First-principles data

compound & symmetry & case & functional & result \\
\hline
orthorhombic Nb1 Se4 V1 & No. 65 & (001) in-plane biaxial strain of +2%, no out-of-plane cell relaxation & DFT-PBE & electronic DOS in a window of about ±0.2 eV centered on the Fermi energy 0.741 states/eV per atom; spin polarization around the Fermi energy 19.19 %; maximum site-projected spin moment 0.808 Bohr magnetons \\
WPtSe4 & Pmn21 & - & DFT (LDA) & electronic DOS in a window of about ±0.4 eV centered on the Fermi energy 0.533 states/eV per atom \\